compound, case, functional, remark, "E_VBM relative to the top-surface vacuum level, at k = Γ + 0.07(K − Γ) [eV]", layer 1 contribution to the VBM (layers counted from the bottom) [%], layer 2 contribution to the VBM (layers counted from the bottom) [%], layer 3 contribution to the VBM (layers counted from the bottom) [%], layer 4 contribution to the VBM (layers counted from the bottom) [%], layer 5 contribution to the VBM (layers counted from the bottom) [%]
5-layer stack of InSe in AbbA BccB AbbA BccB CaaC stacking, "stacking order: bottom → top, anions: uppercase", r2SCAN+rVV10, not checked against measurements, -5.672, 10, 24, 32, 24, 10